First-principles data

SiO₂ on Si(001) under 1.5% in-plane biaxial tension, Si atom (bonded to 1 H at 1.60 Å and 3 Si at 2.35 to 2.36 Å; bonded to the added H; 8.5 Å into the Si from the other interface) at interstitial H (charge +1; 8.2 Å into the Si from the interface) in a stack | hybrid DFT (HSE06) (remark: one small model of the interface) | IAO-derived net atomic charge q(Si) in the ground state 0.23 e